Simulation summary

an isolated slab with 6 metal-atom layers built from bulk P42/nmc ZrO2 in the (001) orientation (Miller indices referred to a 3.6 × 3.6 × 5.2 Å cell, under -3% biaxial strain, clean surfaces) was studied in r2SCAN+rVV10 (remark: not checked against measurements; the k-mesh can miss a band edge), where its electron affinity (from the bulk band edge, mean of both faces) equals 3.35 eV.
Within PBEsol on HSE06 geometries, an O vacancy with added 2 H (charge +2; 1.4 Å into the amorphous Al2O3 from the interface; nearest its centre are Al at 1.3 Å, O at 1.4 Å and O at 1.5 Å) in a stack of a-Al2O3/a-InGaZn4O7 stack (remark: atoms' shifts narrowly missed their lab check; one small model of the interface; includes a wider rearrangement of the stack) is found to have an initial-state Al 2p binding-energy shift caused by the defect (one atom 1.3 Å from the defect's centre) of 1.03 eV, an initial-state O 1s binding-energy shift caused by the defect (one atom 1.4 Å from the defect's centre) of 1.67 eV, an initial-state O 1s binding-energy shift caused by the defect (one atom 1.5 Å from the defect's centre) of 0.85 eV, an initial-state Zn 2p binding-energy shift caused by the defect (one atom 2.2 Å from the defect's centre) of 1.08 eV, an initial-state Al 2p binding-energy shift caused by the defect (one atom 2.4 Å from the defect's centre) of 0.71 eV and an initial-state Al 2p binding-energy shift caused by the defect (one atom 2.8 Å from the defect's centre) of 0.94 eV.